Calculated properties

a-InGaZnO4 at a low density of 5.24 g/cm³, O atom (bonded to 1 In, 1 Ga and 1 Zn; 2.00 Å from the defect) at an O vacancy holding two H (charge +2; as one H on metal and a hydroxyl; the missing O was bonded to 1 In, 1 Ga and 1 Zn; nearest metals Ga at 1.6 Å, Zn at 2.0 Å, Zn at 3.0 Å, In at 3.0 Å and In at 3.6 Å)
functional: r2SCAN
remark: not checked against measurements; a learned potential made the glass; without the cell's charged background, about 0.2 eV higher per unit of positive charge; with the core hole its sign may differ
initial-state oxygen 1s core-electron binding energy minus its mean value in the film without defects: 0.31 eV
O 1s binding energy shift without final-state effects, relative to the same atom in the absence of the defect: 0.48 eV